Computed values

r2SCAN+rVV10 predicts that one Mn atom on free-standing monolayer 1T-HfSe2 with one Se vacancy in the upper face (where it lands from above) (remark: the spin state depends on the k-mesh) has a Hirshfeld moment of Mn of 4.43 μB and a net spin moment of 3 μB.